DFT results

Compound & Case & Method & Remark & In 3d XPS binding energy shift vs. the mean over In atoms in the defect-free film [eV] \\
\hline
a-InGaZnO4 (low density, 5.24 g/cc) & In atom (with a share of the trapped electrons; neighbours O at 2.08, 2.21 and 2.25 Å; nearest metal Zn at 2.66 Å; 2.96 Å from the defect) at interstitial H (charge -1; as a hydroxyl; nearest metals Ga at 2.5 Å, In at 2.6 Å, In at 2.9 Å, Ga at 2.9 Å and In at 3.0 Å) & LAK ΔSCF on r2SCAN geometries & not checked against measurements; a learned potential made the glass; metals trap two of the electrons, and in HSE06 such forms are almost never as stable as charge +1; includes a lasting rearrangement of the glass; without the cell's charged background, about 0.2 eV higher per unit of positive charge & -0.18 \\